SnGe<sub>3</sub>STe<sub>3</sub> (Pm)
functional: N12
mean atomic volume: 27.1 Å3/atom